formula; case; theory; remark; result
regular O atom (as a self-trapping site) near the interface of amorphous HfO2 on amorphous InGaZn4O7; 3.6 Å into the amorphous HfO2 from interface 2, at a site bonded to 3 Hf; HSE06; "one site in one model; this method missed its lab check"; "(+1/0) charge transition level above the a-InGaZn4O7 VBM 1.01 eV; EC − Et (+1/0, a-InGaZn4O7) 1.46 eV; (+1/0) charge transition level above the a-HfO2 VBM 0.92 eV; EC − Et (+1/0, a-HfO2) 4.63 eV"
N on O's site near the interface of amorphous Al2O3 on amorphous InGaZn4O7; 0.0 Å into the amorphous Al2O3 from interface 1, at a site bonded to 2 Al + 2 Zn; HISS; "one site in one model; a metastable level in HSE06; not converged with the cell's size; the same calculation in HSE06 missed its lab check"; (+1/0) charge transition level above the a-InGaZn4O7 VBM 2.10 eV